Computed values

Crystal; Case; Theory; Remark; Quadrupole coupling C_Q of ⁷¹Ga [MHz]
amorphous InGaZnO4; "Ga atom (bonded to 4 O; 2.59 Å from the defect) at an O vacancy (charge +2; the missing O was bonded to 1 Ga and 2 Zn; nearest metals Zn at 2.0 Å, Zn at 2.0 Å, Ga at 2.6 Å, Ga at 2.9 Å and In at 3.7 Å)"; HSE06 on r2SCAN geometries; "such values missed their lab check; a learned potential made the glass; includes a lasting rearrangement of the glass"; 13.1